Calculated properties

Compound; System; Method; Remark; ⁷¹Ga quadrupolar coupling constant C_Q [MHz]; Asymmetry parameter η of the electric field gradient tensor
a-InGaZnO4; "Ga atom (bonded to 4 O; 2.88 Å from the defect) at interstitial H (charge -1; as H on metal; nearest metals In at 1.8 Å, Zn at 2.0 Å, Ga at 2.9 Å, Ga at 3.0 Å and Ga at 3.2 Å)"; DFT (r2SCAN); "such values missed their lab check; a learned potential made the glass; usually not the lowest form at this charge; includes a lasting rearrangement of the glass"; 13.4; 0.74